Calculations on a surface Si atom (bonded to 3 O, and to F of the adsorbate; 2.3 Å below the adsorbate-free surface's top heavy atom) beside reacted ClF3 (split into ClF (with no bond to the surface), CH3F (with CH3 from the slab, with no bond to the surface) and F (on Si)) on CH3-terminated α-cristobalite SiO2(101) (4.9 Si-CH3/nm²) (surface concentration Γ = 0.61 nm⁻²) with r2SCAN+rVV10 (remark: other products may be lower) yield a d(Si–O) of 1.60 Å and a Si–F(ads) bond length of 1.61 Å.